DFT results

[PBEsol ΔSCF on r2SCAN+rVV10 geometries] bare Ir(111) slab, Cl atom (bonded to Si, and to Ir of the surface) of intact adsorbed SiCl2, coverage 0.98 per nm² (remark: not checked against measurements; at best metastable, as a reacted form is lower): Cl 2p3/2 binding energy shift relative to Cl bonded to Si in gas-phase SiCl2 (work function of the adsorbate-free surface added) = -1.72 eV
[r²SCAN] amorphous In-Ga-Zn oxide (In:Ga:Zn = 3:1:1), O atom (bonded to 1 In, 1 Ga and 1 Zn; 3.27 Å from the defect) at interstitial H (charge -1; as a hydroxyl; nearest metals In at 2.7 Å, In at 2.7 Å, In at 2.7 Å, In at 2.8 Å and Ga at 3.1 Å) (remark: not checked against measurements; a learned potential made the glass; metals trap two of the electrons, and in HSE06 such forms are almost never as stable as charge +1; includes a lasting rearrangement of the glass; without the cell's charged background, about 0.2 eV higher per unit of positive charge; with the core hole its sign may differ): initial-state ΔBE(O 1s) vs. the O mean in the defect-free film = -0.35 eV, O 1s binding energy shift in the initial-state approximation, relative to the same atom without the defect = -0.16 eV
[r2SCAN+rVV10 on r2SCAN geometries] pristine Al(100) after an uptake of 0.8 O atoms nm⁻², recoil ejection of O from the surface, kick along the outward normal to the O atom, which has 3 O-Al bonds to the surface and is outermost, 1.27 nm² cell at 0 K (remark: the same calculation in r2SCAN missed its lab check on differences between elements' cohesive energies): unrelaxed removal energy of neutral O (all atoms fixed) = 7.51 eV
[r²SCAN] amorphous multicomponent oxide with In, Ga and Zn cations in a mole ratio of 3:2:1, In atom (bonded to 6 O; 2.77 Å from the defect) at an O vacancy with one H 2.0 Å away (charge -1; as H on metal; the missing O was bonded to 3 In and 1 Ga; the metals nearest to the vacant site are Ga at 1.8 Å, In at 1.8 Å, In at 2.2 Å, In at 2.4 Å and Ga at 3.8 Å) (remark: not checked against measurements; a learned potential made the glass; it may ionize in a larger cell; metals trap two of the electrons, and in HSE06 such forms are almost never as stable as charge +1; without the cell's charged background, about 0.2 eV higher per unit of positive charge; with the core hole its sign may differ): initial-state ΔBE(In 1s) vs. the In mean in the defect-free film = 0.13 eV, In 1s binding energy shift in the initial-state approximation, relative to the same atom without the defect = 0.12 eV
[r2SCAN ΔSCF] amorphous In-Zn oxide (In:Zn = 1:5), In atom (with a share of the trapped electrons; neighbours O at 2.08, 2.16 and 2.24 Å; nearest metal Zn at 2.68 Å; 1.25 Å from the defect) at an O vacancy (charge 0; the missing O was bonded to 2 In and 2 Zn; nearest metals In at 1.2 Å, Zn at 2.0 Å, In at 2.5 Å, Zn at 2.7 Å and Zn at 3.6 Å) (remark: not checked against measurements; a learned potential made the glass): XPS chemical shift ΔE_b of the In 3d level relative to its mean in the defect-free film = -0.29 eV
[r2SCAN+rVV10] pristine surface of amorphous Al2O3, C atom (bonded to 2 C and N) of intact adsorbed aniline, coverage 0.90 per nm² (remark: one small patch, and a learned potential made the glass): bond length d(C-C) = 1.39 Å, C–N bond length = 1.45 Å, height above the topmost non-hydrogen atom of the adsorbate-free surface = 1.8 Å
[RPBE on r2SCAN geometries] ruthenium aluminide in Pm-3m, #221, vacancy-mediated migration of indium, on Ru's site, paired with a vacancy of Ru (remark: the same calculation in r2SCAN missed its lab check; an upper bound): E_a for diffusion at constant c_v = 2.03 eV
[HSE06] hexagonal germanium oxide, Pt_i, in the lowest form on its migration path (remark: a rival form or path lies close; not checked against measurements): P_min (q = +2, E_F at VBM), lowest principal value of the elastic dipole tensor P_ij (P > 0 for expansion) = -3.0 eV, intermediate principal value of the force dipole tensor (elastic dipole, positive for dilation of the crystal) in the +2 charge state, E_F at the valence band top = 0.7 eV, most positive principal value of the elastic dipole tensor for charge state +2, Fermi level pinned at the VBM (positive for an expansive defect) = 4.8 eV